Calculated properties

V_O defect in the interface region of a-HfO2 on a-In3GaZn2O8, site with 1 Ga, 2 In and 1 Zn neighbors in amorphous In3GaZn2O8, 6.4 Å away from interface 1 by r²SCAN (remark: one site in one model; shallow levels aren't counted; a lower structure may be missing) => stable charge across the gap of amorphous In3GaZn2O8 2 e